{"compound": "TiAl2", "space_group": "Cmmm, orthorhombic", "system": "uniaxial strain ε = -1.2% along [100]", "method": "PET-OMat-S (machine-learned potential)", "remark": "without LO-TO splitting", "highest Γ-point phonon frequency [cm⁻¹]": 350}